a Co3NiCu3(100) slab (I4mm, #107) (d_slab = 6.2 Å) was studied in GGA-PBEsol, where its surface energy γ equals 2.5 J m-2.
MgHgZnCdS4 (Pm, #6) was studied in MACE-MPA-0 (machine-learned potential), where its enthalpy of formation equals -0.7 eV per atom.
Within OFR2, the neutral N interstitial in La3Sc2Ge3 (P6_3/mcm, #193) (32-atom simulation cell) is found to have a near-Fermi-level density of states (DOS, window half-width ≈ 0.4 eV) of 0.896 states/eV per atom.
Within HSE06+D3(BJ), S-site vanadium in SO3 (P2_1/c, #14) (site fraction 1/8) (remark: doubtful: it includes the strain energy of another functional's geometry) is found to have a substitution energy E_sub of -1.6 eV.